DFT results

When I* on Si-precovered, Ni/Si-terminated NiSi(111) (2.6 Si*/nm²) (1.16 nm² surface supercell) is calculated with rev-vdW-DF2, the adsorbate net charge from Bader charge analysis is -0.42 e, the work-function difference between the surface with and without the adsorbate is 0.14 eV and the top harmonic vibrational frequency of the adsorbed species is 131 cm-1.